Simulation summary

[PBEsol] Ni substituting for Al at the asymmetric 35.4° grain boundary (1 -4 1)/(-11 -4 5) (Σ27) in CsCl-type NiAl, lowest arrangement found, 1.92 antisite atoms per nm² (remark: not checked against measurements): segregation energy averaged over the antisite atoms (from a substitutional site in bulk NiAl, negative = favourable) = -0.71 eV